First-principles data

r2SCAN meta-GGA gives Mo at the Al position (Mo_Al) in cubic ordered Ga0.875Al0.125As (space group F-43m) (an ordered alloy) a Bader charge on Mo for defect charge state q = +1 of 0.94 e and a Bader charge on Mo for defect charge state q = -1 of 0.70 e.
ωB97X-D3(BJ) predicts that the metathesis reaction PtF6 + SiH2Cl2 → PtClF5 + SiH2ClF in the gas phase has a TS entropy for step 2 of 2 at 298 K and 1 bar relative to the separated reactants, triplet path of -126.2 J/(mol K) and a zero-point term in the enthalpy of activation of step 2 of 2 on the triplet pathway, referenced to separated reactants of -0.5 kJ/mol.